Computed values

crystal, system, theory, remark, "E_f + Em (lowest formation energy, long-range migration barrier), q = +1 [eV]"
H at an interstitial site in amorphous In-Sn-Zn oxide (In:Sn:Zn = 3:1:2 at. ratio), "145-atom supercell, sample 5, EF at the CBM, referenced to ½H2", hybrid DFT (HSE06), "a learned potential made the glass; the activation energy is too high, to judge by measurements on In-Ga-Zn oxides", -0.25